[PBEsol] Ga4NP2As (space group Cm): volume = 18 Å³ per atom
[MACE-MPA-0 (machine-learned potential)] Co3Cr (space group Pmmm): shear modulus (Hill average) = 114.6 GPa, Young's modulus (Hill average) = 292.3 GPa, Poisson's ratio (Hill average) = 0.276, longitudinal speed of sound in a polycrystal = 6.482 km/s, transverse speed of sound in a polycrystal = 3.608 km/s, elastic Debye temperature = 541.3 K
[r2SCAN] La4AsPTe2 (space group Pmm2), -2% biaxial strain in the (001) plane: longest distance from As to its first shell of neighbours = 3.103 Å, strain normal to the (001) plane = 1.599 %
[PET-OMat-S (machine-learned potential)] Ni3Sr4P (space group Pmm2), on the lattice of Sr4Pt3P: shear modulus (Hill average) = 14.68 GPa, Young's modulus (Hill average) = 36.55 GPa, Poisson's ratio (Hill average) = 0.245, longitudinal speed of sound in a polycrystal = 3.204 km/s, transverse speed of sound in a polycrystal = 1.862 km/s, elastic Debye temperature = 204.2 K
[MACE-MPA-0 (machine-learned potential)] InCuO (space group Cmme): lowest optical phonon at the zone centre (negative if imaginary) = -37.13 cm⁻¹
[LDA] selenium(IV) oxide (SeO2) (space group Pmc21), at 2 GPa: calculated smallest direct gap = 3.915 eV
[EAM (force field)] AgNi8 (space group I4/mmm) (remark: without LO-TO splitting): highest zone-center phonon = 272 cm⁻¹
[PBEsol] AlNiCo7Ta3 (space group P3m1): density of states within about 0.4 eV of the Fermi level = 1.266 states/eV per atom, spin polarisation near the Fermi level = -9.46 %, largest spin moment on one atom = 0.515 μB
[r2SCAN] Rb2Cd2PBi (space group P4mm) (remark: doubtful: the gap is so narrow that the bands may be inverted): hole mass (harmonic mean over directions) = 0.331 m_e
[HSE06] ZrHfSbP (space group P-6m2): lowest optical phonon at the zone centre (negative if imaginary) = 86.52 cm⁻¹
[RS-DDH] GaAlCs2C4O12 (space group P-1), -2% uniaxial strain along [100]: onset of strong absorption (10 per μm) = 8.904 eV, reflectance at 589 nm = 4.712 %, refractive index at 589 nm = 1.554, extinction coefficient at 589 nm = 0.000, refractive index at 193 nm = 1.659, extinction coefficient at 193 nm = 0.000
[AM05] Sn2CuNi8Pt (space group P3m1): density of states within about 0.4 eV of the Fermi level = 1.202 states/eV per atom
[r2SCAN+SOC] ordered BaZn0.5Cd0.5 (space group Imm2): mean Fermi velocity = 3.906 10⁵ m/s
[PBEsol] AlAuV4B2 (space group P-6m2) (remark: without LO-TO splitting): highest zone-center phonon = 709 cm⁻¹
[rVV10] C4H12Br4CuN2 (space group C2/c), at 12 GPa: lowest optical phonon at the zone centre (negative if imaginary) = 41.14 cm⁻¹
[r2SCAN+D3(BJ)] C6H3F3 (space group C2/c), at 1 GPa: electron effective mass = 2.70 electron masses